Simulation summary

crystal & symmetry & method & result \\
\hline
Nb$_{3}$C$_{2}$H & Immm, no. 71 & r2SCAN & logarithmic moment ω$_{log}$ of the Eliashberg spectral function at the r2SCAN level 29.4 meV; intrinsic London penetration depth calculated with r²SCAN 55 nm; r2SCAN superconducting coherence length in the clean limit 3550 nm; λ⟨ω²⟩ (r2SCAN) 633 meV²; μ₀H_c(0 K) 1 mT \\
B2 LaMg & Pm-3m & r2SCAN & logarithmic moment ω$_{log}$ of the Eliashberg spectral function at the r2SCAN level 9.4 meV; intrinsic London penetration depth calculated with r²SCAN 70 nm; r2SCAN superconducting coherence length in the clean limit 184 nm; superconducting gap variation over the Fermi surface (r2SCAN) 38 %; λ × mean-squared phonon energy 105 meV² \\